Calculated properties

Calculations on Re on Si's site in β-Si3N4 (P63/m) (charge 0, spin 1/2, about Cs symmetry, nucleus: Si with 4 N at 1.72 to 1.74 Å, 3.31 Å from the atom with the most spin, mean of 2 alike) with PBEsol on HSE06 geometries yield a net unpaired spin inside the atomic Voronoi polyhedron of 0.009 electrons. With DD-PBE0 on HSE06 geometries, we obtain for a nearest-neighbor N_i–Sn_Hf pair in monoclinic HfO2 (P21/c) (charge +2, spin 1/2, about C1 symmetry, nucleus: Hf with 7 O at 2.02 to 2.26 Å and 1 N at 2.94 Å, 2.94 Å from the atom with the most spin) a net unpaired spin inside the atomic Voronoi polyhedron of 0.006 electrons.